Computed values

Formula & Space group & System & Method & Remark & Result & experimental value \\
\hline
MgLa2InN (magnesium lanthanum indium nitride) & P4/mmm, #123 & substitutional Cd on the Mg site, 1 in 6 & DFT (PBEsol) & - & density of electronic states g(E) within roughly 0.4 eV on either side of the Fermi level 0.498 states/eV per atom & - \\
Pb5SSe2Te2 & C2/m, #12 & (010) surface plane, 4.4 Å film & WC & - & calculated band gap E_g 1.42 eV & - \\
intermetallic ScCuGa2 & Cmcm, #63 & substitutional Au on the Cu site, 1 in 8 & HSE06 hybrid DFT & - & density of electronic states g(E) within roughly 0.4 eV on either side of the Fermi level 0.304 states/eV per atom & - \\
intermetallic MoRh7 & Fm-3m, #225 & neutral missing Rh atom (next to 12 Rh), 32-atom cell & HSE06 hybrid DFT & - & density of electronic states g(E) within roughly 0.4 eV on either side of the Fermi level 0.766 states/eV per atom & - \\
Sc2Ir3Rh3B4 (scandium iridium rhodium boride) & P2/m, #10 & substitutional Co on the Rh site (site 1 of 3), 1 in 6 & BEEF-vdW & - & density of electronic states g(E) within roughly 0.4 eV on either side of the Fermi level 0.426 states/eV per atom & - \\
Sc2ZrO & Cmmm & (100) surface, 9.5 Å film & r2SCAN meta-GGA & - & calculated band gap E_g 0.00 eV & - \\
BaCu2InS4 (barium copper indium sulfide) & I-42m, #121 & - & r2SCAN meta-GGA & - & calculated band gap E_g 0.00 eV & - \\
LaPt2ZnSi (lanthanum platinum zinc silicide) & P4/nmm, #129 & (100) surface plane, 6.3 Å film & r²SCAN+SOC & - & calculated band gap E_g 0.00 eV & - \\
NaBeP (sodium beryllium phosphide) & P4/nmm, #129 & (100) surface plane, 9.4 Å film & N12-SX & - & calculated band gap E_g 1.93 eV & - \\
InAl5Sb2As4 & Pm & - & TPSS & doubtful: it includes the strain energy of another functional's geometry & ΔE_mix vs. Pm InAl5Sb6 and Pm InAl5As6 35.98 meV/atom & - \\
Y2CS & P63/mmc, #194 & - & SevenNet-0 (machine-learned potential) & without LO-TO splitting & highest phonon wavenumber at q = 0 (without LO–TO splitting) 382 cm-1 & - \\
Sn2HgS3 (tin mercury sulfide) & I4/mmm, #139 & neutral missing Hg atom, 30-atom cell & HSE06 hybrid DFT & - & density of electronic states g(E) within roughly 0.4 eV on either side of the Fermi level 0.194 states/eV per atom & - \\
CuIn5S4Se4 & P-42m, #111 & - & DFT-LDA & - & calculated maximum gap around the Fermi energy 0.224 eV; calculated energy separation between the highest filled and lowest empty states 0.224 eV & CuIn5S4Se4 (phase not stated): band gap = 1.3 eV (film, spray pyrolysis) \\
Al & I4/mmm & Mg substituting for Al, 1 in 36 & r²SCAN+SOC & doubtful: it includes the strain energy of another functional's geometry & ΔE_sub 0.16 eV & - \\
Rb2HfCl6 (rubidium hafnium chloride) & R-3, #148 & (0001) surface plane, 11.6 Å film & MS-PBEl & - & electron affinity (EA) 2.46 eV & - \\
ThAsS & P4/nmm, #129 & neutral missing S atom, 24-atom cell, from the pure elements & r2SCAN meta-GGA & - & formation enthalpy 4.87 eV & - \\